monoclinic Y8Mg2In [C2/m] by DFT-r2SCAN => net magnetic moment μ 0.03 Bohr magnetons per atom
monoclinic C3H5N5 [P21/c] by r2SCAN+rVV10 => mean Bader charge on carbon atoms 1.53 e, mean Bader charge on hydrogen atoms 0.41 e, mean Bader charge on nitrogen atoms -1.32 e
tetragonal Ca2Ir3AgSn4 [P-4m2] by DFT-r2SCAN => Ca 3d partial density of states at the Fermi level per eV per Ca atom 0.43, Ir 5d partial density of states at the Fermi level per eV per Ir atom 0.64, Ag 4d partial density of states at the Fermi level per eV per Ag atom 0.078, Sn 5s partial density of states at the Fermi level per eV per Sn atom 0.046, Sn 5p partial density of states at the Fermi level per eV per Sn atom 0.47
orthorhombic TiNb2Ir [Ama2] by DFT-r2SCAN => ρλ along the worst axis 13.8 ×10⁻¹⁶ Ω m²
cubic NbMo2Cr [F-43m] by DFT-r2SCAN => K0 218 GPa
Ba2AgN [R3m] by r2SCAN+rVV10 => me* in the ab plane 0.32 m0, me* along c 0.28 m0
orthorhombic Sr5GeBi2 [Pnma] by r2SCAN+rVV10 => number of 4s electrons per germanium atom in filled states 1.7, Ge 4s-band center vs. VBM (occupied states) -6.98 eV, number of 4p electrons per germanium atom in filled states 4.4, Ge 4p-band center vs. VBM (occupied states) -0.57 eV, number of 6s electrons per bismuth atom in filled states 1.8, Bi 6s-band center vs. VBM (occupied states) -9.88 eV
Y2MgSn2 [Immm] by DFT-r2SCAN => shortest Mg–Sn bond length 2.87 Å, shortest Y–Sn bond length 3.23 Å
triclinic Mn3PaO6 [P1] by r2SCAN+U => effective mass of electrons 4.80 m0
hexagonal ScAgIn [P63/mmc] by DFT-r2SCAN => K0 82 GPa
tetragonal Ca2MgIr3Ga4 [P-4m2] by DFT-r2SCAN => ρλ along the worst axis 27.7 ×10⁻¹⁶ Ω m²
tetragonal RbKCl2F2 [I4mm] by DFT-r2SCAN => heat of formation -2.00 eV atom⁻¹
cubic ZrNiPtAl [F-43m] by DFT-r2SCAN => average Bader volume per Zr atom 12.4 Å3, average Bader volume per Ni atom 15.6 Å3, average Bader volume per Pt atom 25.7 Å3, average Bader volume per Al atom 8.4 Å3
rhombohedral SrCaRhGa [R3m] by r2SCAN+rVV10 => heat of formation -0.50 eV atom⁻¹
triclinic C22H30FeO4 [P-1] by r2SCAN+rVV10 => K0 11 GPa
hexagonal C40 TiSi2 by DFT-r2SCAN => mean Bader charge on titanium atoms 1.27 e, mean Bader charge on silicon atoms -0.63 e